compound & case & theory & remark & C 1s binding energy (referenced to the vacuum level of the adsorbate-free surface, calibrated to one measured line) [eV] \\
\hline
hydroxyl-covered monoclinic HfO$_{2}$($\bar{1}$11) with OH densities of 2.3 nm⁻² (terminal) and 2.3 nm⁻² (bridging) & C atom (in C2H6GaO; bonded to 3 H and C) of the adsorbed product of the step O-GaEt2* + H2O → O-GaEt(OH)* + C2H6 (earlier: GaEt3 binds at O-H and loses Et as C2H6), coverage 0.76 per nm² & PBEsol ΔSCF on r²SCAN+rVV10 geometries & its lab check passed, but had no case like this; the product may have lower forms & 290.13 \\
surface-hydroxylated (0001) α-Al$_{2}$O$_{3}$ (areal density of bridging OH = 15.3 nm⁻²) & C atom (in a molecule with no bond to the surface; bonded to 2 C and 2 Co) of intact adsorbed dicobalt hexacarbonyl tert-butylacetylene, coverage 0.73 per nm² & PBEsol ΔSCF on r²SCAN+rVV10 geometries & its lab check passed, but had no case like this & 289.61 \\
(101) face of alpha-cristobalite SiO$_{2}$ with 2.4 O-bound trimethylsilyl groups and 2.4 OH groups per square nanometre & C atom (in a molecule with no bond to the surface; bonded to H, O and C) of intact adsorbed butanal, coverage 0.61 per nm² & PBEsol ΔSCF on r²SCAN+rVV10 geometries & its lab check passed, but had no case like this; one of several forms of this termination; at best metastable, as a reacted form is lower; less sure, as electrons probably drifted into a level that the hole pulls down & 292.65 \\